DFT results

When the (001) facet of CaMg2Ir intermetallic in Cmcm (thickness t = 12.0 Å) is calculated with r²SCAN+SOC (remark: doubtful: it includes the strain energy of another functional's geometry), the surface energy γ is 0.90 J m⁻². When the (010) surface of GaAl3N2P2 in Cm (8.6 Å film) is calculated with MS-PBEl (remark: doubtful: it includes the strain energy of another functional's geometry), the surface energy γ is 0.24 J m⁻². When the (100) facet of LaGa2Al4 intermetallic in Cmmm (thickness t = 10.6 Å) is calculated with LDA (remark: doubtful: it includes the strain energy of another functional's geometry), the surface energy γ is 1.03 J m⁻². When the (001) surface of RaAg2SnSe4 in I222 (8.5 Å film) is calculated with r²SCAN+SOC (remark: doubtful: it includes the strain energy of another functional's geometry), the surface energy γ is 0.28 J m⁻². We ran HSEsol on the (11-20) facet of RuNi intermetallic in P3m1 (thickness t = 6.6 Å) (remark: doubtful: it includes the strain energy of another functional's geometry) and found that its surface energy γ is 3.16 J m⁻². We ran vdW-DF-cx on N4OSr8(001) surface in F-43m (thickness t = 5.4 Å) and found that its surface energy γ is 0.70 J m⁻². We ran PBEsol on the (10-10) facet of magnesium scandium boride MgSc2B6 in P6/mmm (thickness t = 14.0 Å) and found that its surface energy γ is 3.11 J m⁻². We ran r²SCAN+SOC on the (101) facet of tantalum copper germanide Ta5Cu4Ge4 in I4/m (thickness t = 3.4 Å) (remark: doubtful: it includes the strain energy of another functional's geometry) and found that its surface energy γ is 2.26 J m⁻². When the (11-20) facet of zirconium tantalum niobium nitride ZrTa2NbN4 in P-6m2 (thickness t = 4.5 Å) is calculated with r²SCAN, the surface energy γ is 2.60 J m⁻². When the (100) facet of ScNi2Al2 intermetallic in P4/nmm (thickness t = 7.6 Å) is calculated with r²SCAN+rVV10, the surface energy γ is 1.86 J m⁻². When the (110) facet of Pd3Ni2 intermetallic in C2/c (thickness t = 8.2 Å) is calculated with vdW-DF-C09 (remark: doubtful: it includes the strain energy of another functional's geometry), the surface energy γ is 2.38 J m⁻². We ran SOGGA on simple cubic Po(311) surface (thickness t = 11.9 Å) (remark: doubtful: it includes the strain energy of another functional's geometry) and found that its surface energy γ is 0.37 J m⁻². When the (110) facet of Sc3Rh2Al intermetallic in P4/mmm (thickness t = 9.1 Å) is calculated with HISS (remark: doubtful: it includes the strain energy of another functional's geometry), the surface energy γ is 1.68 J m⁻². We ran r²SCAN+D3(BJ) on the (100) facet of Ba5Mg intermetallic in C2/m (thickness t = 20.5 Å) and found that its surface energy γ is 0.37 J m⁻². We ran PBEsol on the (10-10) surface of ZrNbMn4 in P-3m1 (12.5 Å film) (remark: doubtful) and found that its surface energy γ is 2.82 J m⁻². When AsBa4Br5(100) surface in Immm (thickness t = 4.9 Å) is calculated with r²SCAN, the surface energy γ is 0.35 J m⁻². We ran LDA on the (110) facet of TaCu5 intermetallic in P4/mmm (thickness t = 3.8 Å) (remark: doubtful: it includes the strain energy of another functional's geometry) and found that its surface energy γ is 2.48 J m⁻². When the (100) facet of Cu5Zn2Al intermetallic in I4/mmm (thickness t = 9.3 Å) is calculated with PET-MAD-S 1.6 (machine-learned potential), the surface energy γ is 1.61 J m⁻². We ran HSE06 on the (10-10) surface of Mg3Pt2PdGa3 in P-62m (6.0 Å film) (remark: doubtful: it includes the strain energy of another functional's geometry) and found that its surface energy γ is 1.30 J m⁻². When the (110) surface of V2NiCu in P4/mmm (3.5 Å film) is calculated with r²SCAN+rVV10, the surface energy γ is 2.78 J m⁻². When the (10-10) surface of Sc2C in P-3m1 (11.4 Å film) is calculated with MS-PBEl (remark: doubtful: it includes the strain energy of another functional's geometry), the surface energy γ is 1.56 J m⁻². When the (11-20) surface of Hf2CSe in R3m (10.1 Å film) is calculated with PET-OMAD-S (machine-learned potential), the surface energy γ is 2.13 J m⁻². When the (100) surface of Na3TaS4 in I-42m (12.3 Å film) is calculated with r²SCAN, the surface energy γ is 0.40 J m⁻². We ran HSE06 on the (110) facet of SrCa2Al intermetallic in P4/mmm (thickness t = 10.7 Å) (remark: doubtful: it includes the strain energy of another functional's geometry) and found that its surface energy γ is 0.46 J m⁻². When the (110) facet of WPd2Ag intermetallic in P4/mmm (thickness t = 3.9 Å) is calculated with HSE12s (remark: doubtful: it includes the strain energy of another functional's geometry), the surface energy γ is 1.75 J m⁻². We ran MACE-MPA-0 (machine-learned potential) on the (100) facet of cesium ruthenium oxide Cs4RuO4 in I4/m (thickness t = 17.0 Å) (remark: not the ground state) and found that its surface energy γ is 0.19 J m⁻². We ran HSEsol on the (001) facet of strontium iridium silicide SrIrSi in P213 (thickness t = 6.4 Å) (remark: doubtful: it includes the strain energy of another functional's geometry) and found that its surface energy γ is 1.24 J m⁻². When the (11-20) facet of barium yttrium zinc germanide BaYZn2Ge2 in P-3m1 (thickness t = 4.2 Å) is calculated with HSE06 (remark: doubtful: it includes the strain energy of another functional's geometry), the surface energy γ is 0.94 J m⁻². When CsFI(110) surface in I4/mmm (thickness t = 9.3 Å) is calculated with SevenNet-l3i5+D3(BJ) (machine-learned potential), the surface energy γ is 0.16 J m⁻². When the (100) facet of Pu2Rh2In intermetallic in P4/mbm (thickness t = 11.1 Å) is calculated with MACE-MPA-0 (machine-learned potential), the surface energy γ is 1.17 J m⁻². When the (110) surface of YCuP in I41md (5.5 Å film) is calculated with r²SCAN, the surface energy γ is 1.39 J m⁻². We ran HSE06 on the (001) surface of Pt4Cu5Al in P-1 (11.5 Å film) (remark: doubtful: it includes the strain energy of another functional's geometry) and found that its surface energy γ is 1.79 J m⁻².